Simulation summary

orthorhombic SnTi2 in Cmcm, substitutional Sb on the Sn site, on 1 of 12 sublattice sites
functional: MS-PBEl
remark: doubtful: it includes the strain energy of another functional's geometry
ΔE_sub: -0.30 eV

monoclinic GeS2Se2Sn in P21/m, substitutional Si on the Sn site, on 1 of 4 sublattice sites
functional: rVV10
ΔE_sub: 0.17 eV